Computed values

## the reaction Ru(CH2CHCHCH2)(PhEt)* → Ru(cyclo[C(CH2CH2)CHCHCHCHCH])(CH2CHCHCH2)* + H* on Ru(10-15) precovered with 1.2 PhEt per nm², 1.69 nm² cell, PhEt: ethylbenzene
rev-vdW-DF2 results
remark: this method missed its lab check on clean surfaces' barriers; the barrier may be too high, as the path starts above the reactants' lowest state
energy of the transition state relative to the gas-phase reactant: -4.01 eV

## baddeleyite-type HfO2, Sn–S complex (Sn_Hf–S_O), charge +4, at a 3-fold site of O, C1 symmetry, atom: the defect's S, with 2 O, 1 Sn and 2 Hf as neighbours
r²SCAN results
single-atom (Einstein) wavenumber (stiffest axis, with all other atoms held): 610 cm-1
single-atom (Einstein) wavenumber (middle axis, with all other atoms held): 521 cm-1
single-atom (Einstein) wavenumber (softest axis, with all other atoms held): 444 cm-1

## NH2/NH-terminated β-Si3N4(0001) (6.0 NH2/nm², 6.0 NH/nm²), etch step (*N)SiF3 + COF2(g) → *N(COF) + SiF4(g) (COF2 breaking the last Si-N back bond; once the site has reacted with 2 HF; the site also has a dative bond), 1.50 nm² cell
HSE06-D3(BJ)//r²SCAN+rVV10 results
remark: not checked against measurements; other bonds change too; the by-product is still bonded; the reference surface relaxed to a lower form
reaction energy (from the separated reactants to the adsorbed products, before desorption): -0.95 eV
desorption energy of the gaseous product: 0.06 eV

## MoP (space group P-6m2), Hf diffusing by the vacancy mechanism, on Mo's site, paired with a vacancy of Mo
PBEsol on r²SCAN geometries results
remark: not checked against measurements; a structure wasn't relaxed in its final electronic state; a saddle isn't fully relaxed; activation energies built on it missed their lab check
migration barrier (within the (001) plane): 4.15 eV
upper bound on the migration barrier (in all three dimensions): 5.67 eV
top of the highest hop in which the guest moves (above the lowest guest-vacancy pair): 3.27 eV

## alpha-Al2O3 (space group R-3c), As replacing O, net spin 1 μB at charge +2 and 0 μB at charge +1
HISS results
remark: one charge is never the lowest (negative U); such values missed their lab check
relaxation energy (charge +2, from the geometry of charge +1): 1.45 eV
Huang Rhys factor (charge +2, from the geometry of charge +1): 29
effective phonon energy (charge +2, along the +2/+1 configuration coordinate): 42 meV
relaxation energy (charge +1, from the geometry of charge +2): 1.56 eV
Huang Rhys factor (charge +1, from the geometry of charge +2): 32
effective phonon energy (charge +1, along the +2/+1 configuration coordinate): 41 meV

## IrAl3 (space group P63/mmc), Na3As-type structure, in tension along [0001], other stresses relaxed
r²SCAN results
transverse strain (perpendicular to the load and to [2-1-10], at 1% tensile strain): -0.1 %
transverse strain (perpendicular to the load and to [2-1-10], at 2.5% tensile strain): -0.2 %
transverse strain (perpendicular to the load and to [2-1-10], at 5% tensile strain): -0.5 %
transverse strain (perpendicular to the load and to [2-1-10], at 7.5% tensile strain): -0.7 %
transverse strain (perpendicular to the load and to [2-1-10], at 10% tensile strain): -0.9 %
transverse strain (perpendicular to the load and to [2-1-10], at 12.5% tensile strain): -1.1 %

## amorphous indium-zinc oxide (1:3 In:Zn), O atom (bonded to 1 In and 3 Zn; 2.49 Å from the defect) at an O vacancy holding one H (charge -1; as H on metal; the missing O was bonded to 2 In and 2 Zn; nearest metals Zn at 1.9 Å, In at 1.9 Å, Zn at 2.1 Å, In at 2.4 Å and Zn at 2.7 Å)
r²SCAN results
remark: not checked against measurements; a learned potential made the glass; it may ionize in a larger cell; metals trap two of the electrons, and in HSE06 such forms are almost never as stable as charge +1; without the cell's charged background, about 0.2 eV higher per unit of positive charge; with the core hole its sign may differ
initial-state O 1s binding-energy shift (relative to its element's mean in the defect-free film): 0.25 eV
initial-state O 1s binding-energy shift (relative to the same atom without the defect): -0.11 eV

## N adsorbed on clean Rh(111), coverage 4.0 nm⁻², 0.75 nm² cell
r²SCAN+rVV10 results
remark: its electronic state is in doubt; r2SCAN+rVV10's magnetism here may be an artefact
mean Bader charge before the modification (surface Rh bonded to 1 N of the added atoms): -0.05 e
mean Bader charge after the modification (surface Rh bonded to 1 N of the added atoms): 0.21 e
mean length of the intact back bonds to Rh before the modification (surface Rh bonded to 1 N of the added atoms): 2.668 Å
mean length of the intact back bonds to Rh after the modification (surface Rh bonded to 1 N of the added atoms): 2.699 Å

## SiI2CH3 on the Mo/Si-terminated (110) surface of tetragonal MoSi2
rev-vdW-DF2 results
remark: this method missed its lab check
formation energy (against CH4(g), SiH4(g), HI(g) and H2(g)): -3.82 eV

## interfacial Nb in the Rh(111)/Si3N4(0001) coincidence interface (beta polymorph of Si3N4), substituting for Rh 0.8 Å from the interface plane, one solute atom per 1.56 nm², matched at 25:3 surface cells, rotated by 30°, Si3N4 strained by 2% and 2%
r²SCAN results
remark: not checked against measurements; an idealized interface, with no sites tried inside the Si3N4
segregation energy from a substitutional site in bulk Rh (negative if bound): -0.37 eV

## pyridine adsorbed on α-cristobalite SiO2(101) with 4.9 Si-H per nm², coverage 0.61 per nm², intact
RPBE-D3//r²SCAN+rVV10 results
remark: not checked against measurements
adsorption energy (negative if bound): -0.35 eV

## Ta(NtBu)(NEt2)3 adsorbed on 4H-SiC(0001), with one H on each top Si atom, coverage 0.64 per nm², intact
r²SCAN+rVV10 results
net Bader charge on the adsorbate: -0.02 e
vacuum level shift on adsorption: -0.14 eV

## amorphous In-Ga-Zn oxide (In:Ga:Zn = 1:2:1), O atom (neighbours Ga at 1.81 Å (which has 4 O), In at 2.07 Å (4 O), In at 2.42 Å (6 O); 2.03 Å from the defect) at an O vacancy (charge +2; the missing O was bonded to 1 In and 2 Ga; nearest metals Ga at 2.0 Å, In at 2.4 Å, Ga at 3.0 Å, Ga at 3.1 Å and Ga at 3.2 Å)
r²SCAN with a full core hole results
remark: such values missed their lab check; a learned potential made the glass
shift of the onset of the O K-edge absorption (relative to the same atom without the defect): -0.16 eV
shift of the centroid of the O K-edge absorption (relative to the same atom without the defect): -0.15 eV

## amorphous oxide with a metal composition of In:Ga:Zn = 1:1:2, 18 Ga atoms, defect-free, quenched sample 8
r²SCAN with semicore states results
remark: such values missed their lab check; a learned potential made the glass
mean size of the quadrupole coupling C_Q of ⁷¹Ga (over all): 14.9 MHz
mean size of the quadrupole coupling C_Q of ⁷¹Ga (over the 16 bonded to 4 O): 15.4 MHz

## the gas-phase ligand exchange MoH2Cp2 + Al(N(CH3)2)3 → MoH(N(CH3)2)Cp2 + AlH(N(CH3)2)2
PW6B95-D3(BJ)//ωB97X-D3(BJ) results
remark: not checked against measurements
reaction enthalpy at 298 K: 115.4 kJ/mol

## clean Si(001)-2×1, band of the scissor of SiH2 bonded to Cl and Ge (one mode per cell) at the reacting site after the step SiH3Cl(g) → SiH2Cl* + H* (at the two atoms of one dimer (bare Si and bare Ge)), 2.4 nm² cell
GGA-PBEsol results
remark: the product may have lower forms
harmonic wavenumber: 878 cm-1

## O vacancy plus Cl close to the interface between orthorhombic-phase HfO2(100) and amorphous SiO2, 0.7 Å into the orthorhombic HfO2 from interface 1
TASK results
remark: one site in one model; a metastable level in HSE06; the same calculation in HSE06 missed its lab check
transition level above valence band of orthorhombic HfO2 (+1/0): 5.29 eV
transition level above valence band of orthorhombic HfO2 (0/-1): 4.94 eV

## monoclinic ZrO2 (space group P21/c), F on O's site next to La on Zr's site, charge +1, spin 1/2, on the O site with 3 Zr at a mean 2.09 Å, about C1 symmetry, nucleus: O with 2 Zr at 2.06 to 2.12 Å, 1 O at 2.10 Å and 1 La at 2.36 Å, with the most spin
r²SCAN on HSE06 geometries results
remark: a lower, rearranged state exists
quadrupole coupling eQVzz/h of ¹⁷O: -7.34 MHz
net spin on the atom (in its Voronoi cell): 0.459 electrons

## HfZrO4 (space group Pc), vacancy–vacancy complex (V_O–V_O), on the O site with 2 Hf + 1 Zr neighbours at a mean 2.11 Å and the O site with 2 Hf + 2 Zr neighbours at a mean 2.19 Å, net spin 1 μB at charge +3 and 0 μB at charge +2, in a metastable form at charge +3
HISS results
remark: one charge is never the lowest (negative U); the pair isn't bound at some charges
mass-weighted displacement ΔQ between the charge states (+3/+2): 2.70 amu^½ Å
largest displacement of an atom between the charge states (+3/+2): 0.11 Å

## the reaction Ir(EtCp)(chd)* → Ir(EtCp)* + chd* on Ir(211) precovered with 5.5 H per nm², 1.82 nm² cell, chd: 1,3-cyclohexadiene
optB88-vdW//rev-vdW-DF2 results
remark: the same calculation in rev-vdW-DF2 missed its lab check on clean surfaces' barriers; DFT didn't follow the whole path; the saddle is mainly another motion than the bond's breaking
energy of the transition state relative to the gas-phase reactant: -1.94 eV

## amorphous indium-gallium oxide (1:5 In:Ga), O atom (bonded to 3 Ga; 1.54 Å from the defect) at interstitial H (charge -1; as a hydroxyl; nearest metals Ga at 2.5 Å, Ga at 2.5 Å, Ga at 2.6 Å, Ga at 2.6 Å and Ga at 2.9 Å)
r²SCAN results
remark: such values missed their lab check; a learned potential made the glass; metals trap two of the electrons, and in HSE06 such forms are almost never as stable as charge +1; includes a lasting rearrangement of the glass
quadrupole coupling C_Q of ¹⁷O: 3.25 MHz
field-gradient asymmetry η: 0.53

## transition state for gas-phase ligand exchange between AlH2(C2H5) and SiH4 to give AlH3 and SiH3CH2CH3, singlet path
ωB97X-D3(BJ) results
magnitude of the imaginary frequency: 388 cm-1
Al-Si distance (additional bond between the two reactants): 2.59 Å
Al-Si Mayer bond order (additional bond between the two reactants): 0.34
total Hirshfeld charge on the first reactant's atoms: 0.03 e

## gas-phase reaction MoO2(acac)2 + SiH3NHSiH3 → MoO2(N(SiH3)2)(acac) + Hacac, second reactant: a molecular model of an imide bridge; surface modeled: silicon nitride; Hacac: acetylacetone (enol), acac: acetylacetonate
ωB97M-V//ωB97X-D3(BJ) results
remark: not checked against measurements
reaction enthalpy at 298 K: 51.1 kJ/mol
Gibbs energy of reaction at 100 °C and 1 bar: 46.2 kJ/mol
Gibbs energy of reaction at 200 °C and 1 bar: 44.4 kJ/mol
Gibbs energy of reaction at 300 °C and 1 bar: 42.6 kJ/mol
Gibbs energy of reaction at 400 °C and 1 bar: 40.7 kJ/mol

## excess Ge atom in non-crystalline TiSi, relaxed from the largest voids, mean over sites
PBEsol on r²SCAN geometries results
remark: the same calculation in r2SCAN missed its lab check; a learned potential made the glass; single hops understate the barrier to diffusion
barrier of the easiest single hop: 1.21 eV
solution energy at the easiest hop's saddle (against bulk Ge): 1.58 eV

## gas-phase oxidative addition Rh(C2H4)2(acac) + HI ⟶ RhH(C2H4)2I(acac), acac: acetylacetonate
PBE0-D3(BJ)//ωB97X-D3(BJ) results
remark: the same calculation in ωB97M-V missed its lab check on activation energies; part of the path wasn't followed, so the barrier may be higher
activation enthalpy at 298 K (from separated reactants, singlet path): -2.4 kJ/mol

## ClF3 on bare hex-La2O3(0001), coverage 0.83 per nm², intact
ωB97M-V//r²SCAN+rVV10 results
remark: not checked against measurements; at best metastable, as a reacted form is lower in r2SCAN+rVV10
adsorption energy (negative if bound): -1.43 eV

## α-GaN, Pd replacing Ga, charge 0, spin 3/2, about C3v symmetry, nucleus: N with 4 Ga at 1.94 to 1.95 Å, 4.92 Å from the atom with the most spin, mean of 3 alike
PBEsol on HSE06 geometries results
isotropic ¹⁴N hyperfine coupling a: 1.08 MHz
axial ¹⁴N hyperfine coupling b (A∥ = a + 2b): 0.33 MHz
quadrupole coupling eQVzz/h of ¹⁴N: 0.06 MHz
net spin on the atom (in its Voronoi cell): 0.018 electrons

## Si-site Mn at the (113) twin boundary in the C54 phase of TiSi2, one solute atom per 0.72 nm², with a the shortest axis and c the longest
GGA-PBEsol results
remark: not checked against measurements; the fracture surfaces are metastable; may depend strongly on the coverage
Rice-Wang change in the work of separation per solute atom (negative if embrittling) (solute at its most stable site on either fracture surface): 0.80 eV

## amorphous indium-gallium oxide (2:1 In:Ga), O atom (bonded to 3 In and 1 Ga at 1.94 to 2.36 Å), defect-free, quenched sample 4
r²SCAN with semicore states results
remark: such values missed their lab check; a learned potential made the glass
quadrupole coupling C_Q of ¹⁷O: 3.45 MHz

## elementary step H2* → 2H* on Mo(321) with an O precoverage of 10.8 × 10¹⁴ atoms/cm², 1.11 nm² cell
rev-vdW-DF2 results
remark: not checked against measurements
reaction energy (each species adsorbed separately): -1.04 eV

## Hf(MeCp) adsorbed on Si-terminated HfSi(210) (axes b < c < a)
optB88-vdW//rev-vdW-DF2 results
remark: the same calculation in rev-vdW-DF2 missed its lab check
formation energy (against Hf(s), CH4(g) and H2(g)): 4.82 eV

## h-BN (space group P63/mmc), N on B's site next to O on N's site, at the measured lattice, charge 0, Cs symmetry, atom: the defect's N, with 2 N as neighbours
r²SCAN results
single-atom (Einstein) wavenumber (stiffest axis, with all other atoms held): 802 cm-1
single-atom (Einstein) wavenumber (middle axis, with all other atoms held): 778 cm-1
single-atom (Einstein) wavenumber (softest axis, with all other atoms held): 446 cm-1